DFT results

According to HSE06 hybrid DFT, a neutral vacant Sn site (Va_Sn) in ordered MgSn0.5Ge0.5O3 [#146] (40-atom simulation cell) has a calculated max. energy gap near E_F of 2.281 eV, a calculated energy gap between occupied and unoccupied states of 0.000 eV, a total magnetic moment per cell of 4 μB and a largest atomic spin magnetic moment of 0.620 μB.
According to LAK, Sb at the Ge position (Sb_Ge) in ordered Sn0.5Ge0.5 [#186] (on 1 of 18 sublattice sites) (remark: doubtful: it includes the strain energy of another functional's geometry) has an energy of substitution of 0.43 eV.
According to HSE06 hybrid DFT, a neutral vacant Se site (Va_Se) in SiSe2 [#72] (36-atom simulation cell) has a calculated max. energy gap near E_F of 2.391 eV and a calculated energy gap between occupied and unoccupied states of 2.391 eV. In experiments on undoped SiSe2 (phase not stated), the band gap is 2.4 eV.
According to DFT (PBEsol), the (11-20) facet of wurtzite GaAs [#186] (6.0 Å thick) has a calculated energy band gap of 0.82 eV. Measurements on bulk GaAs (phase not stated) find a band gap of 1.43 eV (near room temperature).
According to MACE-MPA-0 (machine-learned potential), As at the Se position (As_Se) in PbCdSeTe [#160] (on 1 of 7 sublattice sites) has an energy of substitution of 1.32 eV.
At the DFT (PBEsol) level, LiAg2 [P-3m1] shows a K_0 of 75 GPa.
According to DFT (PBEsol), the (111) facet of α-Fe (4.0 Å thick) (remark: doubtful) has a ⟨d_NN⟩ of 2.285 Å and a shortest interatomic distance of 2.259 Å.
At the DFT (PBEsol) level, the (100) facet of FeCoTe2 [#44] (3.9 Å thick) (remark: doubtful) shows a surface formation energy of 0.45 J m-2.